| Formula | Symmetry | Theory | V_zz(Au) [×10²¹ V/m²] | EFG asymmetry parameter η at the Au site |
|---|---|---|---|---|
| monoclinic SrAu2Sn2 | C2/m, no. 12 | r²SCAN | 7.75 | 0.99 |